[PBEsol] Zn4SeSTe2 (space group Aem2): E_form = -0.54 eV/atom
[rev-vdW-DF2] SbS2 (space group C2/m): E_form = -0.35 eV/atom
[LAK] ordered MgS0.5Te0.5 (space group P1) (remark: doubtful: it includes the strain energy of another functional's geometry): E_form = -1.27 eV/atom
[PBEsol] Fe8Ti3Mg (space group R3m) (remark: doubtful): E_form = -0.24 eV/atom
[r2SCAN+D3(BJ)] magnesium indium selenide (MgIn2Se4) (space group I-4): E_form = -0.92 eV/atom
[MS0] AlCo4Ta3 (space group P4/mmm): E_form = -0.33 eV/atom
[r2SCAN] Ga3InN2As2 (space group R3m): E_form = -0.05 eV/atom
[MACE-MPA-0 (machine-learned potential)] CdHg4Se2Te3 (space group R3m): E_form = -0.27 eV/atom